formula & space group & system & method & remark & result \\
\hline
rhombohedral Ga1 In1 O4 Zn1 & R3m, no. 160 & Li substitutional on In (Li$_{In}$), single-mode RTA at T = 300 K, ordered approximant, net defect charge -2 e, 1×10²⁶ defects/m³, e-ph scattering omitted & HSE06 (partly with r²SCAN force constants) + T-matrix and Boltzmann transport & the same calculation in r2SCAN missed its lab check on dopants that give free carriers; the defect's scattering is probably a little low; the real, disordered material conducts heat much less well; rough, as an atom is too loosely held to be harmonic & 50% accumulation frequency of the lattice thermal conductivity 1.4 THz; MFP below which phonons contribute 50% of the lattice thermal conductivity 240 nm \\
In-Zn-O in the amorphous phase (In:Zn at. ratio 1:1) & - & In atom (with a share of the trapped electrons; neighbours O at 2.17, 2.20, 2.21, 2.21 and 2.37 Å; nearest metal In at 2.87 Å; 4.89 Å from the defect) at interstitial H (charge -1; as a hydroxyl; nearest metals Zn at 2.5 Å, Zn at 2.6 Å, Zn at 2.7 Å, In at 2.8 Å and Zn at 3.0 Å) & LAK ΔSCF on r²SCAN geometries & not checked against measurements; a learned potential made the glass; it may ionize in a larger cell; metals trap two of the electrons, and in HSE06 such forms are almost never as stable as charge +1; includes a lasting rearrangement of the glass; without the cell's charged background, about 0.2 eV higher per unit of positive charge & In 3d binding energy relative to the average for indium in the defect-free film -0.77 eV \\
Σ27 (552)[1-10] symmetric tilt grain boundary in bcc Fe & - & - & RPBE & not checked against measurements & separation work 3.14 J m-2 \\
pristine (0001) facet of Ru & - & ordered monolayer of the sulfonic acid C18H38O3S (R-SO3H → RSO3* + ½ H2, R = octadecyl), molecular coverage 3.97 nm⁻², 1 per periodic cell & rev-vdW-DF2 & - & tail gauche bond count 0 per cell; avg. no. of bonds to substrate 3 per molecule; mean bonding distance between oxygen in the molecule and ruthenium in the surface 2.22 Å \\